LDA predicts that NiAuIn4 [P4/mmm] (remark: doubtful: the cell and its end members may not have kept one structure) has a mixing energy relative to AuIn2 and NiIn2 in the Fm-3m structure of 4.666 meV/atom.